First-principles data

Q: What does DFT (r2SCAN) give for CsInSiO4 [Imm2]?
A: The distance between the nearest silicon and oxygen atoms is 1.61 angstrom, the distance between the nearest indium and oxygen atoms is 2.01 angstrom and the distance between the nearest cesium and oxygen atoms is 3.14 angstrom.

Task: estimate the r²SCAN+U result for CrCu3F12Tl2 [C2/m, No. 12].
Answer: distance between the nearest chromium and fluorine atoms 1.89 angstrom, distance between the nearest copper and fluorine atoms 1.89 angstrom and distance between the nearest thallium and fluorine atoms 2.79 angstrom

Task: estimate the DFT (r2SCAN) result for AsP4Sc5 [I4/m, No. 87].
Answer: distance between the nearest scandium and phosphorus atoms 2.64 angstrom and distance between the nearest scandium and arsenic atoms 2.68 angstrom

Task: estimate the DFT (r2SCAN) result for FeLa4Zn3 [P4/mmm, No. 123].
Answer: distance between the nearest lanthanum and iron atoms 3.18 angstrom and distance between the nearest lanthanum and zinc atoms 3.24 angstrom

Q: What does DFT (r2SCAN) give for Pd6PtZn5 [Immm, No. 71]?
A: The distance between the nearest palladium and zinc atoms is 2.57 angstrom and the distance between the nearest platinum and zinc atoms is 2.73 angstrom.

Task: estimate the DFT (r2SCAN) result for CuO6PtTa [P4_2nm, No. 102].
Answer: distance between the nearest tantalum and oxygen atoms 1.96 angstrom, distance between the nearest copper and oxygen atoms 1.97 angstrom and distance between the nearest platinum and oxygen atoms 1.97 angstrom

Q: What does r²SCAN+rVV10 give for In2Te3 [C2/m]?
A: The distance between the nearest indium and tellurium atoms is 2.74 angstrom.

Q: What does r²SCAN+rVV10 give for Br8NpPuRb2 [P-1, No. 2]?
A: The distance between the nearest plutonium and bromine atoms is 2.81 angstrom, the distance between the nearest neptunium and bromine atoms is 2.82 angstrom and the distance between the nearest rubidium and bromine atoms is 3.33 angstrom.

Q: What does r²SCAN+rVV10 give for CaCl8In3Na3 [R-3m, No. 166]?
A: The distance between the nearest calcium and chlorine atoms is 2.73 angstrom, the distance between the nearest sodium and chlorine atoms is 2.78 angstrom and the distance between the nearest indium and chlorine atoms is 3.16 angstrom.

Q: What does DFT (r2SCAN) give for Cr5GaSe8 [C2/m, No. 12]?
A: The distance between the nearest chromium and selenium atoms is 2.49 angstrom and the distance between the nearest gallium and selenium atoms is 3.35 angstrom.

Q: What does r²SCAN+rVV10 give for C18H16O2 [P2_1/c, No. 14]?
A: The distance between the nearest carbon and hydrogen atoms is 1.08 angstrom, the distance between the nearest carbon and oxygen atoms is 1.22 angstrom and the C–C nearest-neighbor distance is 1.39 angstrom.

Task: estimate the r²SCAN+U result for Mn2SnO4 (manganese orthostannate) [Pbam, No. 55].
Answer: distance between the nearest tin and oxygen atoms 2.06 angstrom and distance between the nearest manganese and oxygen atoms 2.12 angstrom

Q: What does r²SCAN+rVV10 give for ClGd2H2I3 [P3m1, No. 156]?
A: The distance between the nearest gadolinium and hydrogen atoms is 2.29 angstrom, the distance between the nearest gadolinium and chlorine atoms is 2.83 angstrom, the distance between the nearest hydrogen and iodine atoms is 3.11 angstrom and the distance between the nearest gadolinium and iodine atoms is 3.13 angstrom.

Task: estimate the r²SCAN+rVV10 result for Ba5P2 [C2/c, No. 15].
Answer: distance between the nearest barium and phosphorus atoms 3.22 angstrom

Q: What does DFT (r2SCAN) give for GaGePt2Y [P4/nmm, No. 129]?
A: The distance between the nearest platinum and gallium atoms is 2.44 angstrom, the distance between the nearest platinum and germanium atoms is 2.51 angstrom and the distance between the nearest yttrium and platinum atoms is 3.20 angstrom.

Q: What does DFT (r2SCAN) give for NVW [P4/nmm, No. 129]?
A: The distance between the nearest vanadium and nitrogen atoms is 2.06 angstrom and the distance between the nearest tungsten and nitrogen atoms is 2.06 angstrom.